Within r2SCAN, ZrCoNiSi2 (I-4m2) is found to have a Si-site V$_{zz}$ of 1.35 ×10²¹ V/m² and a (V$_{xx}$ − V$_{yy}$)/V$_{zz}$ at the Si site of 0.42.

PbS$_8$Ti$_4$ (R-3m) was studied in r2SCAN, where its spontaneous magnetization equals 0.037 T and its spin polarization P at the Fermi energy equals 13 %.

Within r2SCAN + SOC, CaLa$_3$O$_8$V (Cmcm) is found to have a SOC-induced valence-band spin splitting of 0.00 meV, a VB spin-splitting coefficient α of 0.00 eV Å, a CB spin splitting of 0.00 meV and a linear spin-splitting coefficient of the conduction band of 0.00 eV Å.

MgO$_{16}$Ti$_3$V$_5$ (P1) was studied in r2SCAN+U, where its hull distance equals 106 meV per atom and its crystal density equals 4.17 g cm⁻³.